| crystal | symmetry | system | method | remark | result |
|---|---|---|---|---|---|
| orthorhombic Al4Ga3As6Sb | Imm2 | - | PBEsol | - | electron effective mass m* 0.08 m0 |
| Sn4Se3Te | - | 2D sheet, isotropic in-plane strain of +2.25% | HSE06 | - | calculated smallest valence-to-conduction band gap at the same k-point 1.640 eV; harmonic mean of the directional hole effective masses 0.267 m0 |
| tetragonal In2Ba3O6 | I4/mmm | biaxial ε_∥ = -0.8%, (001) plane | r2SCAN | doubtful | reflectivity at 589 nm 16.66 % |
| tetragonal TiZr3Ca4O12 | P4/mmm | at 2 GPa | AM05 | - | harmonic mean of the directional hole effective masses 1.378 m0 |